Simulation summary

Mg$_3$FePd$_{12}$ (P4/mmm)
functional: r²SCAN
nearest neighbours (Fe–Pd): 2.70 Å
nearest neighbours (Pd–Pd): 2.70 Å
nearest neighbours (Mg–Pd): 2.77 Å

Na$_2$LiTiF$_6$ (P2$_1$/c)
functional: r2SCAN+U
electron density of states mass: 21 m_e
effective density of conduction states at 300 K: 2.5e+21 per cm³
distance to the next conduction band of its spin: 0.00 eV
distance to the conduction bottom of the other spin: 0.65 eV
hole density of states mass: 19 m_e
effective density of valence states at 300 K: 2.1e+21 per cm³

La$_2$Mg$_4$RhAu (Amm2)
functional: r²SCAN
energy of formation: -0.52 eV/atom

C8H6Br2CuN2 (C2/m)
functional: r2SCAN+rVV10
mean Bader charge (Cu): 0.93 e
mean Bader charge (C): 0.26 e
mean Bader charge (N): -1.28 e
mean Bader charge (H): 0.11 e
mean Bader charge (Br): -0.56 e

BaNiAs (P2$_1$3)
functional: r²SCAN
quadrupole coupling size (Ni): 8.14 MHz
highest NQR line (Ni): 4.07 MHz
field gradient Vzz (As): -0.17 ×10²¹ V/m²
field gradient's asymmetry (As): 0.00
quadrupole coupling size (As): 1.26 MHz
highest NQR line (As): 0.629 MHz

EuNiAl$_9$ (P6$_3$/mmc)
functional: r²SCAN
electrons per atom (filled shells, Al 3p): 2.1
band centre from the Fermi level (filled shells, Al 3p): -3.95 eV

Dy$_6$CrSi$_2$S$_{14}$ (P1)
functional: r²SCAN
electron mass (at 10° from [1−10]): 1.7 m_e
electron mass (at 22° from a): 2.0 m_e
electron mass (at 7° from the normal to the ab plane): 12 m_e

Ni$_5$Te (C2/m)
functional: r²SCAN
plasma frequency: 2.99 eV
rms Fermi velocity: 2.11 ×10⁵ m/s
resistivity times mean free path: 12.8 ×10⁻¹⁶ Ω m²
lowest plasma frequency: 2.48 eV
highest plasma frequency: 3.32 eV
resistivity times mean free path along best axis: 10.6 ×10⁻¹⁶ Ω m²

ZnNiF$_5$ (P2$_1$/c)
functional: r2SCAN+U
energy of formation: -2.14 eV/atom

C$_{14}$H$_{13}$N$_3$O$_6$ (P2$_1$)
functional: r2SCAN+rVV10 shifted to the HSE06 gap
refractive index at 589 nm (at 28° from a): 1.60
refractive index at 589 nm (along b): 1.91
refractive index at 589 nm (at 43° from c): 1.97

Sc$_5$MgCu$_4$ (P4/mmm)
functional: r²SCAN
shear modulus: 41.9 GPa
Young's modulus: 107 GPa
Poisson ratio: 0.27
density: 4.57 g/cm³
hydrostatic bulk modulus: 77.8 GPa
universal anisotropy index: 0.46

Sr$_2$Au$_3$Ga$_6$ (P-62m)
functional: r²SCAN
field gradient Vzz (Sr): -1.59 ×10²¹ V/m²
field gradient's asymmetry (Sr): 0.00
quadrupole coupling size (Sr): 11.7 MHz
highest NQR line (Sr): 1.95 MHz

MgTi$_2$MnIr$_2$Ga$_2$ (P-4m2)
functional: r²SCAN
net moment: 0.00 μB/atom

Y4IrSn3 (Pmm2)
functional: r²SCAN
volume: 26.1 Å³/atom

orthorhombic LaYO$_3$ (Pnma)
functional: r2SCAN+SOC
r2SCAN gap with the coupling: 4.97 eV

Cs$_2$SbI$_5$ (I4mm)
functional: r2SCAN+rVV10
distance to the next valence band: 0.21 eV